Calculated properties

PBEsol ΔSCF on r2SCAN+rVV10 geometries gives an O atom (bonded to H and C, and to Hf of the surface; accepting an H bond from N, donating an H bond to O) of intact adsorbed iPrOH on aminated (001)-oriented monoclinic HfO2 with surface densities of 3.8 nm⁻² for bridging NH2 and 3.8 nm⁻² for bridging OH (0.95 nm⁻² coverage) (remark: its lab check passed, but had no case like this; the surface is metastable, as it has a lower form) a BE(O 1s) relative to E_vac of the surface prior to adsorption (single-line experimental calibration) of 537.70 eV and an O 1s binding energy shift relative to the substrate peak of 2.89 eV.
r2SCAN molecular dynamics gives one impact of a neutral 15 eV Ar atom on chlorine-terminated Si0.5Ge0.5 (100) in the 2×1 reconstruction with singly capped dimer atoms (θi = 0°, b = 0.53 Å from Cl at +2.0 Å and 1.22 Å from Ge at 0 Å relative to the top, T_slab = 0 K, depth positive below the host's top atom and negative above) (remark: one trajectory, not a mean) a depth of the projectile at t = 60.1 fs of -3.29 angstrom, a depth of the projectile at t = 74.8 fs of -3.47 angstrom, a depth of the projectile at t = 92.8 fs of -3.79 angstrom, a depth of the projectile at t = 107.8 fs of -4.14 angstrom, a depth of the projectile at t = 137.8 fs of -4.93 angstrom and a depth of the projectile at t = 152.8 fs of -5.33 angstrom.